crystal, functional, formation energy [eV per atom]
type-II clathrate Na3Si17, r2SCAN0, 0.0